Ti3BO (Pnma, no. 62), (100) slab / PBEsol / work function φ: 3.8 eV
FeVO4 (I4_1md, no. 109) / r2SCAN+U / maximum altermagnetic spin splitting: 0.62 eV / avg. altermagnetic splitting ΔE_avg: 0.107 eV / E(lowest non-altermagnetic order) − E(lowest altermagnetic order): 8.5 meV per magnetic atom
Pa3Si (Pm-3n, no. 223) / r2SCAN / bulk elastic modulus: 85 GPa
AgCu2Se2 (Pmma, no. 51) / r2SCAN+rVV10 / V/N: 19 Å³/atom
Nb3NiSi2 (I4/mcm) / r2SCAN / calculated bandgap energy: 0.0 eV
Gd3O4 (Pnma) / r2SCAN / largest local moment: 6.99 Bohr magnetons / saturation magnetization: 0.00 T / ferromagnetic stabilization energy relative to the lowest competing magnetic order: -20 meV per magnetic atom
ZnTeO3 (R-3, no. 148) / r2SCAN+rVV10 / ρ_calc: 5.47 g/cm^3 / E_coh: 3.87 eV/atom; vs measured: ZnTeO3 (Pbca): density 5.31 g/cm³ (experimental, not X-ray density)
LiMnRhO4 (P4_122, no. 91) / HSE06 / E_f: -1.6 eV/atom
Fe3OsO7 (P-1, no. 2) / r2SCAN+U / V/N: 11 Å³/atom
cubic BaBiO3 (Fm-3m, no. 225) / r2SCAN / calculated bandgap energy: 0.0 eV
ZnGaCN3 (Cc) / HSE06+D3 / calculated bandgap energy: 3.7 eV
LaTi6O12 (C2/m, no. 12) / HSE06 / calculated bandgap energy: 1.3 eV